Relaxed structures from a DFT study of Pd on Ga's site in GaAl3P4 (P-43m)

They can include metastable forms and reference structures, such as a clean host or a free molecule. Learned potentials proposed many of the starting structures, and made any amorphous part.

A periodic cell (Al36Ga11P48Pd, atomic moments summing to 1.8 μB), relaxed in r2SCAN:
96
Lattice="5.4726 10.9453 5.4726 5.4726 5.4726 -10.9453 -5.4726 10.9453 -5.4726" pbc="T T T"
Pd 0.004 16.406 -16.41
Al 0 13.687 -13.683
P 1.369 15.052 -12.316
Al 2.744 8.204 -10.936
Ga 0.003 10.952 -10.944
Al 2.736 13.686 -10.946
Ga 0 16.42 -10.947
Al 2.736 19.152 -10.947
P 4.107 9.579 -9.577
P 1.374 12.319 -9.573
P -1.367 15.052 -9.576
P 4.106 15.051 -9.578
P 1.371 17.788 -9.575
P 4.108 20.52 -9.58
Al 2.735 5.479 -8.209
Al 0.001 8.213 -8.208
Al 5.468 8.206 -8.212
Al 2.738 10.943 -8.21
Al -2.736 10.951 -8.209
Al 0.001 13.683 -8.208
Al 5.475 13.685 -8.208
Al 2.739 16.417 -8.21
Al 0.003 19.155 -8.209
Al 5.476 19.153 -8.207
Al 2.741 21.888 -8.21
P 4.101 6.845 -6.843
P 1.371 9.579 -6.84
P 6.84 9.577 -6.843
P -1.37 12.319 -6.844
P 4.1 12.32 -6.846
P 1.372 15.05 -6.842
P 6.844 15.053 -6.843
P 4.1 17.791 -6.843
P 1.369 20.526 -6.842
P 6.847 20.517 -6.835
P 4.099 23.263 -6.841
Al 2.737 2.74 -5.471
Ga 0 5.479 -5.469
Al -2.739 8.216 -5.473
Al 2.737 8.21 -5.472
Ga -0.002 10.947 -5.473
Ga 5.467 10.946 -5.475
Al -2.739 13.68 -5.477
Al 2.737 13.683 -5.47
Al 8.208 13.684 -5.474
Ga -0.002 16.419 -5.477
Ga 5.473 16.421 -5.474
Al 2.734 19.157 -5.472
P 1.371 6.847 -4.098
P -1.372 9.581 -4.104
P 4.103 9.578 -4.101
P -4.102 12.326 -4.103
P 1.37 12.316 -4.103
P 6.841 12.312 -4.102
P -1.37 15.05 -4.105
P 9.561 15.043 -4.092
P 4.104 15.054 -4.104
P 1.37 17.785 -4.103
P 6.84 17.79 -4.102
P 4.105 20.524 -4.106
Al 0.009 2.731 -2.729
Al -2.736 5.47 -2.736
Al 2.736 5.471 -2.736
Al -0.002 8.214 -2.737
Al -2.744 10.949 -2.742
Al 2.735 10.944 -2.734
Al -0.001 13.68 -2.736
Al 5.473 13.684 -2.738
Al 2.735 16.416 -2.731
Al -0.003 19.158 -2.736
P 1.369 4.107 -1.367
P -1.373 6.847 -1.373
P 4.099 6.847 -1.373
P 1.367 9.578 -1.368
P -1.373 12.317 -1.374
P 4.102 12.318 -1.373
P 1.367 15.047 -1.365
P 6.839 15.051 -1.367
P -1.372 17.792 -1.372
P 4.104 17.79 -1.373
P 1.378 20.518 -1.383
Ga -0.001 5.478 -0.001
Al 2.737 8.213 0.002
Ga 5.471 10.948 0.001
Ga 0 10.951 0
Al 2.738 13.68 0.004
Ga 0.001 16.425 0.001
P 1.371 6.845 1.371
P 4.102 9.58 1.37
P 1.373 12.314 1.373
P 6.844 12.317 1.368
P 4.11 15.044 1.374
P 1.373 17.793 1.373
Al 2.736 5.471 2.736
Al 2.745 10.948 2.745
P 4.111 12.315 4.111

A periodic cell (Al36Ga11P48Pd, charge +2, atomic moments summing to 0.6 μB), relaxed in r2SCAN:
96
Lattice="5.4726 10.9453 5.4726 5.4726 5.4726 -10.9453 -5.4726 10.9453 -5.4726" pbc="T T T"
Al 0.041 13.689 -13.675
P 1.378 15.048 -12.294
Pd 5.467 5.483 -10.948
Al 2.721 8.223 -10.916
Ga 0.003 10.972 -10.943
Al 2.749 13.679 -10.931
Ga 0.007 16.42 -10.935
Al 2.732 19.147 -10.947
P 4.109 9.582 -9.581
P 1.374 12.317 -9.57
P -1.362 15.051 -9.573
P 4.105 15.058 -9.574
P 1.368 17.79 -9.572
P 4.104 20.521 -9.585
Al 2.72 5.526 -8.2
Al -0.008 8.231 -8.197
Al 5.441 8.199 -8.216
Al 2.735 10.945 -8.204
Al -2.722 11.001 -8.221
Al 0.015 13.699 -8.206
Al 5.463 13.682 -8.217
Al 2.735 16.424 -8.207
Al 8.178 16.409 -8.235
Al 5.465 19.157 -8.207
Al 2.742 21.893 -8.223
P 6.845 9.561 -6.861
P 4.098 23.272 -6.854
P 4.105 6.843 -6.829
P 1.375 9.577 -6.838
P -1.346 12.317 -6.841
P 4.101 12.319 -6.845
P 1.374 15.063 -6.831
P 6.822 15.065 -6.849
P 4.09 17.802 -6.838
P 9.564 17.766 -6.843
P 1.366 20.538 -6.849
P 6.843 20.518 -6.838
Al 2.75 2.758 -5.48
Ga 0.008 5.495 -5.466
Al 2.743 8.223 -5.463
Ga 0.018 10.948 -5.465
Ga 5.47 10.948 -5.492
Al -2.732 13.676 -5.508
Al 2.735 13.687 -5.469
Al 8.198 13.696 -5.519
Ga -0.013 16.424 -5.473
Ga 5.452 16.429 -5.476
Al 2.717 19.168 -5.475
Al -2.718 8.211 -5.431
P 1.383 6.843 -4.098
P -1.339 9.573 -4.095
P 4.115 9.589 -4.103
P -4.091 12.252 -4.103
P 1.378 12.318 -4.101
P 6.854 12.328 -4.112
P -1.381 15.035 -4.1
P 4.095 15.064 -4.105
P 9.591 15.073 -4.106
P 1.361 17.805 -4.083
P 6.82 17.797 -4.103
P 4.089 20.526 -4.103
Al 5.467 13.693 -2.752
Al 0.03 2.746 -2.744
Al -2.725 5.474 -2.725
Al 2.748 5.473 -2.736
Al 0.021 8.204 -2.722
Al 5.477 8.215 -2.739
Al -2.7 10.909 -2.707
Al 2.743 10.95 -2.735
Al 0.003 13.675 -2.737
Al 2.724 16.42 -2.726
Al -0.043 19.174 -2.734
P 1.368 4.109 -1.364
P -1.364 6.846 -1.365
P 4.106 6.848 -1.37
P 1.378 9.583 -1.366
P -1.364 12.32 -1.364
P 4.11 12.327 -1.378
P 1.364 15.047 -1.364
P 6.84 15.051 -1.38
P -1.374 17.783 -1.372
P 4.098 17.795 -1.373
P 1.377 20.55 -1.338
Ga 0.004 5.484 0.002
Al 2.736 8.21 -0.005
Ga 0.002 10.942 0.001
Ga 5.471 10.955 -0.014
Al 2.741 13.682 -0.003
Ga 0 16.416 0
P 1.37 6.85 1.369
P 4.099 9.594 1.359
P 1.362 12.331 1.362
P 6.842 12.325 1.353
P 4.109 15.041 1.376
P 1.375 17.778 1.373
Al 2.725 5.469 2.723

A periodic cell (Al36Ga11P48Pd, charge +1), relaxed in r2SCAN:
96
Lattice="5.4726 10.9453 5.4726 5.4726 5.4726 -10.9453 -5.4726 10.9453 -5.4726" pbc="T T T"
Al 0.036 13.738 -13.706
P 1.394 15.038 -12.282
P 4.095 23.273 -12.318
Ga -0.017 10.987 -10.954
Pd 5.469 5.684 -10.942
Al 2.751 13.656 -10.926
Ga 0.012 16.405 -10.929
Al 2.736 19.15 -10.94
Ga 5.468 21.903 -10.945
P 4.116 9.525 -9.594
P 1.38 12.297 -9.56
P 6.839 12.304 -9.577
P -1.359 15.032 -9.565
P 4.103 15.047 -9.575
P 1.374 17.784 -9.57
P 6.792 17.818 -9.617
P 4.09 20.543 -9.583
Al 8.108 16.413 -8.298
Al 2.734 5.531 -8.232
Al -0.011 8.23 -8.208
Al 5.483 8.156 -8.217
Al 2.751 10.903 -8.214
Al -2.747 11.003 -8.191
Al 0.018 13.678 -8.194
Al 5.455 13.664 -8.218
Al 2.735 16.413 -8.205
Al 0.005 19.151 -8.21
Al 5.445 19.167 -8.215
Al 2.731 21.915 -8.222
P 6.848 9.558 -6.857
P 6.804 15.057 -6.867
P 9.462 17.703 -6.932
P 1.363 20.541 -6.853
P 4.097 23.308 -6.873
P 4.115 6.829 -6.829
P 1.383 9.558 -6.834
P -1.341 12.305 -6.822
P 4.094 12.302 -6.849
P 1.37 15.059 -6.823
P 4.082 17.803 -6.841
P 6.822 20.529 -6.844
Al 2.734 2.759 -5.481
Ga -0.002 5.5 -5.484
Al 2.752 8.201 -5.458
Ga 0.029 10.929 -5.453
Ga 5.479 10.948 -5.489
Al -2.722 13.64 -5.457
Al 2.737 13.678 -5.473
Al 8.212 13.733 -5.519
Ga -0.006 16.433 -5.456
Ga 5.446 16.421 -5.486
Al 8.187 19.139 -5.498
Al 2.716 19.177 -5.474
Al -2.737 8.251 -5.43
P 9.634 15.136 -4.176
P 1.392 6.816 -4.094
P -1.319 9.557 -4.076
P 4.119 9.582 -4.102
P 1.385 12.312 -4.097
P 6.857 12.351 -4.124
P -1.368 15.039 -4.091
P 4.086 15.065 -4.108
P 1.351 17.839 -4.073
P 6.812 17.799 -4.124
P 4.074 20.543 -4.093
P -3.993 12.183 -4.015
Al 5.464 13.696 -2.756
Al 2.738 5.432 -2.717
Al -2.736 5.474 -2.736
Al 0.036 8.179 -2.717
Al 2.747 10.942 -2.731
Al 0.021 13.681 -2.733
Al 2.723 16.441 -2.736
Al -0.043 19.219 -2.702
Al -2.631 10.898 -2.644
P -1.358 6.824 -1.363
P 4.102 6.834 -1.372
P 1.379 9.574 -1.362
P 4.104 12.329 -1.378
P 1.368 15.072 -1.372
P 6.845 15.063 -1.401
P 4.079 17.824 -1.372
P 1.362 4.051 -1.35
P -1.332 12.336 -1.34
P 1.318 20.612 -1.27
Ga 0.006 5.448 0.005
Al 2.735 8.194 -0.004
Ga -0.002 10.941 -0.003
Ga 5.462 10.951 -0.013
Al 2.73 13.691 -0.014
P 4.082 9.592 1.35
P 6.832 12.322 1.354
P 4.105 15.045 1.363
P 1.371 17.795 1.372
Al 2.734 5.468 2.734
Al 5.451 13.655 2.733

A periodic cell (Al18Ga5P24Pd, charge -1, atomic moments summing to 1.2 μB), relaxed in r2SCAN:
48
Lattice="-5.4726 -5.4726 5.4726 -5.4726 5.4726 5.4726 -5.4726 0 -10.9453" pbc="T T T"
Pd -5.475 -0.011 -10.815
P -6.833 1.369 -6.873
Al -8.165 -2.696 -5.482
Ga -5.448 0.028 -5.494
Al -8.22 2.745 -5.511
P -9.489 -4.043 -4.141
P -6.802 -1.326 -4.113
P -9.579 1.383 -4.114
Al -10.918 -2.751 -2.781
Al -8.207 0.016 -2.752
Al -10.986 2.758 -2.78
Al -5.474 -2.73 -2.741
Al -13.69 -0.013 -2.714
Al -2.729 0.001 -2.712
Al -5.472 2.73 -2.745
P -9.565 -1.368 -1.38
P -4.117 -1.375 -1.362
P -12.3 1.369 -1.372
P -6.85 1.379 -1.364
P -9.583 4.117 -1.406
Al -8.192 -2.727 -0.002
Ga -10.952 -0.015 -0.012
Ga -5.476 0.003 0.009
Al -8.236 2.746 -0.012
P -9.553 -4.097 1.366
P -12.316 -1.382 1.361
P -6.83 -1.376 1.388
P -1.477 -1.428 1.354
P -9.588 1.36 1.36
P -4.117 1.383 1.379
P -6.875 4.08 1.372
Al -13.683 0.026 2.698
Al -8.212 -0.003 2.737
Al -2.747 -0.021 2.715
Al -5.476 -2.772 2.776
Al -5.475 2.759 2.769
P -6.825 -4.151 4.134
P -9.578 -1.384 4.104
P -4.107 -1.366 4.104
P -12.314 1.363 4.1
P -6.855 1.365 4.11
Al -8.191 -2.759 5.471
Ga -10.972 -0.032 5.481
Ga -5.473 -0.011 5.471
Al -8.261 2.693 5.492
P -6.848 -1.364 6.846
P -9.613 1.323 6.853
P -9.596 -1.33 9.597

A periodic cell (Al18Ga5P24Pd, charge +2, net moment 1 μB), relaxed in HSE06:
48
Lattice="-5.4726 -5.4726 5.4726 -5.4726 5.4726 5.4726 -5.4726 0 -10.9453" pbc="T T T"
P -6.849 1.378 -6.823
Al -8.192 -2.729 -5.54
Ga -5.475 -0.009 -5.449
Al -8.187 2.745 -5.424
P -9.602 -4.157 -4.173
P -6.874 -1.389 -4.112
P -9.579 1.375 -4.115
P -4.092 1.367 -4.081
Al -10.997 -2.753 -2.754
Al -10.896 2.778 -2.766
Al -2.768 -0.062 -2.731
Al -8.218 -0.004 -2.744
Al -5.474 2.72 -2.72
P -6.876 -4.106 -1.399
P -9.572 -1.41 -1.406
P -4.159 -1.372 -1.367
P -14.977 -1.305 -1.386
P -12.286 1.401 -1.411
P -6.856 1.357 -1.365
P -9.581 4.115 -1.359
Al -8.217 -2.753 -0.001
Ga -10.922 -0.003 -0.034
Ga -5.511 -0.005 0.026
Al -8.218 2.723 -0.002
P -12.274 -1.368 1.361
P -6.861 -1.409 1.404
P -1.461 -1.299 1.39
P -9.579 1.359 1.364
P -4.155 1.4 1.407
P -6.857 4.117 1.356
Al -13.669 -0.067 2.726
Al -8.22 -0.004 2.74
Al -10.967 2.72 2.716
Al -5.445 -2.756 2.752
Al -2.807 0.07 2.79
Al -5.541 2.778 2.76
P -9.57 -1.384 4.106
P -4.126 -1.369 4.11
P -6.859 1.377 4.111
P -6.849 -4.154 4.182
Ga -10.962 -0.006 5.446
Al -8.244 2.748 5.424
Al -8.252 -2.724 5.536
Ga -5.483 0.018 5.47
Pd -5.483 5.39 5.471
P -6.841 -1.365 6.832
P -9.588 1.378 6.826
Al -8.158 0.067 8.153

A periodic cell (Al18Ga5P24Pd, charge +1), relaxed in HSE06 with forces of up to 0.11 eV/Å left:
48
Lattice="-5.4726 -5.4726 5.4726 -5.4726 5.4726 5.4726 -5.4726 0 -10.9453" pbc="T T T"
P -6.84 1.366 -6.843
Al -8.187 -2.744 -5.533
Ga -5.465 -0.007 -5.466
Al -8.162 2.756 -5.464
P -9.581 -4.21 -4.248
P -6.872 -1.374 -4.123
P -9.578 1.408 -4.128
P -4.091 1.364 -4.078
Al -10.964 -2.81 -2.812
Al -5.507 -2.749 -2.76
Al -8.229 0.009 -2.754
Al -13.582 0.054 -2.815
Al -10.932 2.83 -2.805
Al -2.769 -0.048 -2.703
Al -5.464 2.727 -2.718
P -6.878 -4.108 -1.394
P -9.581 -1.423 -1.43
P -4.175 -1.376 -1.367
P -14.884 -1.253 -1.396
P -12.264 1.417 -1.428
P -6.854 1.356 -1.363
P -9.57 4.115 -1.377
Al -8.221 -2.744 0
Ga -10.92 -0.001 -0.049
Ga -5.513 -0.006 0.044
Al -8.216 2.731 -0.003
P -12.263 -1.371 1.357
P -6.857 -1.421 1.427
P -1.548 -1.251 1.404
P -9.579 1.361 1.361
P -4.183 1.42 1.429
P -6.865 4.117 1.375
Al -13.667 -0.049 2.7
Al -5.472 -2.806 2.804
Al -8.212 0.008 2.752
Al -2.855 0.061 2.812
Al -5.505 2.836 2.808
P -9.568 -1.375 4.121
P -4.146 -1.382 4.131
P -6.863 1.41 4.123
P -6.869 -4.196 4.243
Al -8.255 -2.74 5.535
Ga -10.969 -0.005 5.463
Ga -5.482 0.029 5.468
Al -8.271 2.763 5.462
Pd -5.492 5.271 5.464
P -6.813 -1.379 6.809
P -9.592 1.366 6.843

A periodic cell (Al18Ga5P24Pd, net moment 3 μB), relaxed in HSE06:
48
Lattice="-5.4726 -5.4726 5.4726 -5.4726 5.4726 5.4726 -5.4726 0 -10.9453" pbc="T T T"
P -6.84 1.373 -6.843
Al -8.205 -2.73 -5.483
Ga -5.47 -0.002 -5.478
Al -8.21 2.74 -5.47
P -9.566 -4.091 -4.097
P -6.84 -1.367 -4.104
P -9.573 1.368 -4.106
Al -10.951 -2.731 -2.739
Al -8.206 0.003 -2.74
Al -2.736 -0.001 -2.741
Al -10.935 2.737 -2.739
Al -5.471 2.735 -2.738
P -6.839 -4.1 -1.37
P -9.569 -1.368 -1.373
P -4.103 -1.37 -1.376
P -12.313 1.371 -1.371
P -6.839 1.369 -1.37
P -9.571 4.106 -1.373
Al -8.207 -2.736 -0.004
Ga -10.944 -0.004 -0.004
Ga -5.469 -0.002 -0.004
Pd -0.002 0.002 0.001
Al -8.208 2.738 -0.004
P -9.575 -4.1 1.363
P -12.31 -1.37 1.369
P -6.843 -1.368 1.365
P -1.38 -1.379 1.38
P -9.575 1.369 1.363
P -4.102 1.373 1.366
P -6.844 4.105 1.365
Al -5.464 -2.731 2.732
Al -13.677 0 2.733
Al -8.208 0.002 2.732
Al -2.736 0.008 2.736
Al -10.944 2.736 2.731
Al -5.48 2.739 2.734
P -6.849 -4.091 4.091
P -9.574 -1.367 4.096
P -4.1 -1.367 4.1
P -6.842 1.367 4.1
Al -8.209 -2.73 5.475
Ga -10.943 -0.004 5.47
Ga -5.471 -0.001 5.469
Al -8.205 2.738 5.463
P -6.843 -1.364 6.841
P -9.577 1.372 6.837
Al -8.208 0.01 8.204
P -9.567 -1.373 9.565

A periodic cell (Al18Ga5P24Pd, charge -1, net moment 2 μB), relaxed in HSE06:
48
Lattice="-5.4726 -5.4726 5.4726 -5.4726 5.4726 5.4726 -5.4726 0 -10.9453" pbc="T T T"
P -6.831 1.366 -6.847
Al -8.217 -2.756 -5.48
Ga -5.458 0 -5.491
Al -8.198 2.762 -5.511
P -9.589 -4.137 -4.162
P -6.846 -1.361 -4.123
P -9.575 1.405 -4.119
Al -10.934 -2.774 -2.784
Al -13.635 0.003 -2.771
Al -8.223 0.011 -2.757
Al -10.972 2.783 -2.769
Al -5.485 -2.729 -2.743
Al -2.72 0.018 -2.705
P -6.852 -4.103 -1.377
P -9.581 -1.379 -1.39
P -4.111 -1.373 -1.377
P -14.948 -1.338 -1.432
P -12.291 1.38 -1.383
P -6.844 1.37 -1.381
P -9.56 4.102 -1.386
Al -8.207 -2.726 -0.002
Ga -10.942 0 -0.01
Ga -5.472 0 0.001
Al -8.207 2.74 -0.002
P -9.565 -4.103 1.371
P -12.303 -1.371 1.369
P -6.832 -1.378 1.385
P -1.462 -1.333 1.424
P -9.571 1.37 1.374
P -4.125 1.378 1.377
P -6.854 4.105 1.381
Al -10.932 -2.728 2.737
Al -13.695 0.016 2.698
Al -5.482 -2.775 2.778
Al -8.193 0.012 2.751
Al -2.778 0.004 2.765
Al -5.443 2.782 2.762
P -9.57 -1.36 4.116
P -4.122 -1.371 4.121
P -6.841 1.405 4.113
P -6.83 -4.134 4.158
Al -8.201 -2.754 5.474
Ga -10.957 0.002 5.483
Ga -5.471 0.01 5.469
Al -8.216 2.764 5.506
Pd -5.47 5.339 5.465
P -6.819 -1.37 6.816
P -9.583 1.366 6.842

A periodic cell (Al18Ga5P24Pd, charge -2, net moment 1 μB), relaxed in HSE06:
48
Lattice="-5.4726 -5.4726 5.4726 -5.4726 5.4726 5.4726 -5.4726 0 -10.9453" pbc="T T T"
P -6.873 -1.315 -9.542
P -6.868 1.372 -6.849
Ga -5.497 0.003 -5.504
Al -8.232 2.792 -5.519
Al -8.243 -2.794 -5.44
P -9.549 -4.156 -4.065
P -6.851 -1.37 -4.116
P -9.586 1.405 -4.118
P -4.129 1.374 -4.139
Al -10.915 -2.787 -2.763
Al -13.648 -0.037 -2.755
Al -8.224 0.017 -2.763
Al -2.746 0.034 -2.764
Al -10.991 2.782 -2.756
Al -5.476 -2.726 -2.733
P -9.576 -1.362 -1.379
P -4.097 -1.362 -1.387
P -12.305 1.363 -1.37
P -6.846 1.373 -1.38
P -9.572 4.102 -1.372
Al -8.207 -2.721 -0.002
Ga -10.948 -0.002 0.001
Ga -5.467 -0.002 -0.007
Al -8.208 2.745 -0.003
P -12.318 -1.36 1.381
P -6.837 -1.361 1.374
P -9.57 1.372 1.375
P -4.11 1.363 1.364
P -6.843 4.103 1.364
Al -10.94 -2.726 2.726
Al -2.765 -0.037 2.748
Al -5.424 2.782 2.749
Al -5.498 -2.787 2.757
Al -13.669 0.035 2.758
Al -8.192 0.017 2.756
P -6.866 -4.157 4.059
P -9.564 -1.373 4.109
P -4.124 -1.398 4.122
P -12.286 1.374 4.134
P -6.829 1.405 4.111
Al -8.171 -2.794 5.434
Ga -10.918 0.003 5.496
Ga -5.471 -0.009 5.469
Al -8.184 2.79 5.512
Pd -5.472 5.458 5.469
P -6.816 -1.397 6.816
P -9.547 1.371 6.843
P -9.542 -1.315 9.533

A periodic cell (Al18Ga5P24Pd, charge -3), relaxed in HSE06:
48
Lattice="-5.4726 -5.4726 5.4726 -5.4726 5.4726 5.4726 -5.4726 0 -10.9453" pbc="T T T"
P -6.832 1.366 -6.877
Al -8.229 2.762 -5.554
Ga -5.46 0.02 -5.517
Al -8.247 -2.754 -5.434
P -9.582 -4.085 -4.109
P -6.82 -1.343 -4.124
P -9.572 1.398 -4.116
P -12.288 4.106 -4.115
Al -10.903 -2.748 -2.78
Al -8.217 0.015 -2.762
Al -11.009 2.753 -2.762
Al -5.471 -2.708 -2.728
Al -13.705 -0.054 -2.7
Al -2.678 0.073 -2.713
P -6.835 -4.098 -1.36
P -4.059 -1.366 -1.39
P -9.583 -1.338 -1.361
P -6.835 1.389 -1.396
P -9.564 4.101 -1.399
P -12.325 1.364 -1.35
Al -8.198 -2.703 -0.006
Ga -10.963 0.013 0.014
Ga -5.437 0.011 -0.037
Al -8.204 2.759 -0.01
P -9.566 -4.097 1.343
P -6.816 -1.332 1.346
P -4.079 1.363 1.331
P -12.336 -1.365 1.37
P -9.568 1.388 1.38
P -6.839 4.097 1.379
Al -10.931 -2.709 2.71
Al -2.694 -0.053 2.68
Al -8.187 0.015 2.747
Al -13.72 0.072 2.692
Al -5.392 2.753 2.745
Al -5.497 -2.749 2.76
P -6.818 -4.083 4.091
P -4.091 -1.357 4.092
P -9.584 -1.345 4.109
P -6.828 1.397 4.099
P -4.108 4.104 4.096
Al -8.154 -2.754 5.417
Ga -10.943 0.02 5.501
Ga -5.461 -0.01 5.462
Al -8.169 2.763 5.537
P -6.833 -1.354 6.83
P -9.566 1.367 6.857
Pd -10.935 0.002 10.935

A periodic cell (Al18Ga5P24Pd, charge +3), relaxed in HSE06:
48
Lattice="-5.4726 -5.4726 5.4726 -5.4726 5.4726 5.4726 -5.4726 0 -10.9453" pbc="T T T"
P -6.858 1.387 -6.813
Al -8.185 -2.709 -5.544
Ga -5.483 -0.006 -5.437
Al -8.208 2.738 -5.391
P -9.601 -4.13 -4.128
P -6.869 -1.394 -4.099
P -9.577 1.348 -4.103
Al -2.774 -0.073 -2.759
Al -11.02 -2.714 -2.717
Al -8.206 -0.014 -2.732
Al -10.864 2.738 -2.732
Al -5.482 2.713 -2.723
P -6.867 -4.103 -1.396
P -9.564 -1.403 -1.392
P -4.152 -1.365 -1.367
P -12.303 1.391 -1.394
P -6.857 1.36 -1.364
P -9.588 4.119 -1.344
Al -8.215 -2.76 -0.002
Ga -10.922 -0.008 -0.024
Ga -5.514 -0.005 0.015
Pd -0.021 0.007 0.015
Al -8.219 2.721 -0.004
P -6.85 4.122 1.338
P -9.569 -4.1 1.388
P -12.282 -1.364 1.362
P -6.867 -1.4 1.388
P -1.381 -1.351 1.357
P -9.579 1.362 1.36
P -4.14 1.391 1.399
Al -5.419 -2.715 2.708
Al -8.23 -0.014 2.725
Al -10.957 2.714 2.718
Al -5.577 2.743 2.73
Al -13.66 -0.076 2.753
Al -2.765 0.076 2.763
P -6.833 -4.132 4.125
P -9.564 -1.399 4.09
P -4.105 -1.359 4.09
P -6.859 1.346 4.1
Ga -10.948 -0.012 5.428
Al -8.232 2.732 5.387
Al -8.249 -2.715 5.542
Ga -5.482 0.01 5.472
P -9.583 1.381 6.814
P -6.866 -1.353 6.853
Al -8.2 0.078 8.181
P -9.61 -1.326 9.606

A periodic cell (Al18Ga5P24Pd, charge -1), relaxed in HSE06:
48
Lattice="-5.4726 -5.4726 5.4726 -5.4726 5.4726 5.4726 -5.4726 0 -10.9453" pbc="T T T"
P -6.907 -1.209 -9.509
P -6.898 1.397 -6.834
Ga -5.524 0.001 -5.503
Al -8.24 2.841 -5.503
Al -8.251 -2.837 -5.449
P -4.146 1.374 -4.155
P -6.882 -1.391 -4.13
P -9.586 1.427 -4.126
P -9.523 -4.257 -4.038
Al -10.921 -2.828 -2.773
Al -13.582 0.005 -2.811
Al -8.233 0.014 -2.77
Al -2.799 -0.01 -2.814
Al -10.969 2.83 -2.774
Al -5.491 -2.731 -2.741
P -9.584 -1.385 -1.403
P -4.124 -1.361 -1.388
P -12.277 1.394 -1.397
P -6.848 1.364 -1.389
P -9.572 4.103 -1.352
Al -8.208 -2.721 -0.002
Ga -10.931 0.005 -0.015
Ga -5.482 0.003 0.009
Al -8.207 2.727 -0.003
P -6.844 4.105 1.346
P -12.29 -1.361 1.381
P -6.829 -1.387 1.398
P -9.566 1.366 1.384
P -4.138 1.393 1.39
Al -10.926 -2.73 2.736
Al -5.492 -2.831 2.767
Al -13.615 -0.011 2.808
Al -8.181 0.015 2.762
Al -2.832 0.005 2.804
Al -5.447 2.83 2.766
P -6.893 -4.259 4.036
P -9.532 -1.39 4.122
P -4.145 -1.429 4.143
P -12.272 1.375 4.15
P -6.829 1.427 4.12
Al -8.165 -2.836 5.442
Ga -10.893 0.001 5.493
Ga -5.471 0.005 5.469
Al -8.175 2.841 5.497
Pd -5.47 5.449 5.47
P -6.798 -1.427 6.795
P -9.518 1.394 6.825
P -9.507 -1.213 9.5

A periodic cell (Al18Ga5P24Pd, charge +1, net moment 2 μB), relaxed in HSE06:
48
Lattice="-5.4726 -5.4726 5.4726 -5.4726 5.4726 5.4726 -5.4726 0 -10.9453" pbc="T T T"
P -6.87 1.393 -6.824
Al -8.211 -2.767 -5.501
Ga -5.496 -0.002 -5.47
Al -8.216 2.783 -5.445
P -9.553 -4.177 -4.073
P -6.868 -1.392 -4.115
P -9.576 1.386 -4.113
Al -13.626 0.044 -2.785
Al -8.212 0 -2.75
Al -2.779 -0.043 -2.784
Al -10.907 2.782 -2.753
Al -10.967 -2.761 -2.741
Al -5.461 2.728 -2.733
P -9.57 -1.391 -1.396
P -4.13 -1.365 -1.378
P -12.285 1.393 -1.399
P -6.844 1.363 -1.378
P -9.572 4.111 -1.348
Al -8.207 -2.74 -0.003
Ga -10.922 0 -0.018
Ga -5.492 -0.001 0.009
Al -8.206 2.723 -0.003
P -6.841 4.113 1.342
P -9.584 -4.103 1.354
P -12.284 -1.363 1.371
P -6.842 -1.393 1.392
P -1.401 -1.283 1.396
P -9.569 1.364 1.372
P -4.133 1.391 1.39
Al -5.449 -2.767 2.738
Al -8.202 0 2.742
Al -10.955 2.728 2.725
Al -5.506 2.78 2.743
Al -13.635 -0.043 2.776
Al -2.789 0.047 2.78
P -6.871 -4.18 4.077
P -9.547 -1.391 4.106
P -4.115 -1.388 4.112
P -12.304 1.37 4.111
P -6.838 1.385 4.106
Al -8.196 2.783 5.437
Pd -5.472 -5.469 5.472
Al -8.206 -2.764 5.495
Ga -10.917 -0.001 5.461
Ga -5.47 0.009 5.469
P -6.827 -1.384 6.826
P -9.543 1.392 6.821
P -9.546 -1.287 9.543

A periodic cell (Al18Ga5P24Pd, net moment 1 μB), relaxed in HSE06 with forces of up to 0.10 eV/Å left:
48
Lattice="-5.4726 -5.4726 5.4726 -5.4726 5.4726 5.4726 -5.4726 0 -10.9453" pbc="T T T"
P -9.616 -1.394 -6.8
P -6.861 1.402 -6.821
Al -8.23 -2.793 -5.485
Ga -10.939 0.033 -5.475
Ga -5.486 0.009 -5.474
Al -8.206 2.822 -5.483
Pd -10.933 5.239 -5.476
P -12.26 -1.394 -4.15
P -9.595 -4.225 -4.144
P -6.87 -1.383 -4.127
P -9.577 1.433 -4.119
Al -10.937 -2.797 -2.777
Al -8.22 0.019 -2.764
Al -13.561 0.05 -2.842
Al -10.948 2.831 -2.767
Al -5.484 -2.73 -2.748
Al -2.742 -0.007 -2.745
P -14.91 -1.233 -1.483
P -6.835 -4.1 -1.371
P -9.571 -1.388 -1.408
P -4.122 -1.356 -1.382
P -12.269 1.405 -1.402
P -6.841 1.367 -1.378
P -9.566 4.118 -1.356
Al -8.2 -2.726 -0.003
Ga -10.921 0.008 -0.022
Ga -5.481 0.003 0.017
Al -8.199 2.738 -0.003
P -9.57 -4.096 1.366
P -12.277 -1.355 1.377
P -6.831 -1.391 1.407
P -9.561 1.373 1.374
P -4.136 1.402 1.396
P -6.842 4.122 1.355
P -1.491 -1.223 1.472
Al -10.921 -2.73 2.746
Al -13.661 -0.014 2.743
Al -5.466 -2.801 2.775
Al -8.181 0.023 2.758
Al -2.842 0.053 2.838
Al -5.457 2.829 2.756
P -9.531 -1.379 4.118
P -6.826 1.436 4.117
P -6.81 -4.225 4.151
Al -8.178 -2.79 5.481
Ga -10.918 0.006 5.469
Al -8.197 2.822 5.483
P -9.545 1.398 6.819
